DFT results

At the r2SCAN level, hexagonal CsYAu₄ (0001) (P6/mmm, #191) (a different cut) shows a surface energy of 0.47 J/m². At the optB86b-vdW level, tetragonal Cs₂GeI₄ (001) (I4/mmm, #139) shows a surface energy of 0.14 J/m². At the PET-MAD level, orthorhombic Ba₅Pd₄As₄ (Immm, #71) (temperature: 1200) shows a difference between the largest and the smallest expansion along the cell's axes, from 300 K to 1200 K, in dynamics under a universal potential of 8.3 10⁻⁶/K. According to PET-MAD, by classical dynamics, orthorhombic CsCu₂Br₃ (Cmcm, #63) (element: Cu, temperature: 600, vacancies: 0) has a log10 of Cu's tracer diffusion coefficient (or its upper limit) at 600 K in the perfect crystal, in dynamics under a universal potential of -6.33 cm²/s, a log10 of Cu's ionic conductivity (or its upper limit) at 600 K in the perfect crystal, in dynamics under a universal potential of -1.18 S/cm and an activation energy of Cu's diffusion in the perfect crystal, in dynamics under a universal potential of 0.50 eV.